DFT results

compound & space group & system & method & remark & result & experiment \\
\hline
Li$_2$KAsI$_6$ & R-3, no. 148 & - & PBEsol & - & Voigt–Reuss–Hill shear modulus 6.29 GPa; Hill-averaged Young's modulus 15.77 GPa; elastic constant C$_{11}$ 28.62 GPa; elastic constant C$_{12}$ 8.57 GPa; elastic constant C$_{13}$ 4.65 GPa & - \\
Ti$_3$NbN & Pm-3m, no. 221 & - & PET-OMat-S (machine-learned potential) & - & Voigt–Reuss–Hill shear modulus 66.69 GPa; Hill-averaged Young's modulus 176.5 GPa; elastic constant C$_{11}$ 240.5 GPa; elastic constant C$_{12}$ 129.1 GPa; elastic constant C$_{44}$ 75.23 GPa; Poisson's ratio ν$_H$ in the Hill approximation 0.323 & - \\
BaIn$_4$Bi$_2$ & C2/m, no. 12 & - & PET-OMAD-S (machine-learned potential) & doubtful: it relaxed to a cell whose proportions differ from the given one's by over 8% & Voigt–Reuss–Hill shear modulus 14.07 GPa; Hill-averaged Young's modulus 36.88 GPa; Poisson's ratio ν$_H$ in the Hill approximation 0.310; longitudinal wave speed c$_L$ in a polycrystal 2.542 km s⁻¹; shear sound speed (polycrystalline) 1.333 km s⁻¹; θ$_D$ from elastic constants 142.2 K & - \\
ZnBe$_4$SeTe$_4$ & Imm2, no. 44 & - & PET-OMat-S (machine-learned potential) & - & Voigt–Reuss–Hill shear modulus 36.00 GPa; Hill-averaged Young's modulus 88.82 GPa; Poisson's ratio ν$_H$ in the Hill approximation 0.234; longitudinal wave speed c$_L$ in a polycrystal 4.545 km s⁻¹; shear sound speed (polycrystalline) 2.679 km s⁻¹; θ$_D$ from elastic constants 311.4 K & - \\
alpha-O & C2/m, no. 12 & started as C2/c & rVV10 & - & Voigt–Reuss–Hill shear modulus 1.89 GPa; Hill-averaged Young's modulus 5.06 GPa; highest spin moment of any atom 0.644 Bohr magnetons; energy per atom referenced to the C2/m structure -3.77 meV/atom; Poisson's ratio ν$_H$ in the Hill approximation 0.343 & - \\
PtPd$_3$Co$_4$ & I4/mmm, no. 139 & - & EAM (force field) & - & Voigt–Reuss–Hill shear modulus 64.95 GPa; Hill-averaged Young's modulus 176.1 GPa; elastic constant C$_{11}$ 263.2 GPa; elastic constant C$_{12}$ 174.9 GPa; elastic constant C$_{13}$ 181.1 GPa; elastic constant C$_{33}$ 235.0 GPa & - \\
cinnabar (HgS) & - & - & vdW-DF-cx & - & Voigt–Reuss–Hill shear modulus 21.55 GPa; Hill-averaged Young's modulus 56.81 GPa; elastic constant C$_{33}$ 84.42 GPa; elastic constant C$_{44}$ 27.62 GPa & C33 = 48.6 GPa (α (cinnabar)), C44 = 21.4 GPa (α (cinnabar), single crystal, constant electric field) \\
HfPtGe & Pnma, no. 62 & - & PET-MAD-S 1.6 (machine-learned potential) & - & Voigt–Reuss–Hill shear modulus 62.94 GPa; Hill-averaged Young's modulus 167.7 GPa; Poisson's ratio ν$_H$ in the Hill approximation 0.332; longitudinal wave speed c$_L$ in a polycrystal 4.125 km s⁻¹; shear sound speed (polycrystalline) 2.068 km s⁻¹; θ$_D$ from elastic constants 269.8 K & - \\